Calculated properties

Task: estimate the r2SCAN result for monoclinic Re3BeAlSi4 in C2, monoclinic.
Answer: net magnetic moment 0.00 μB/atom

Task: estimate the r²SCAN+rVV10 result for Zn2In2S5 in R3m.
Answer: formation energy -0.78 eV/atom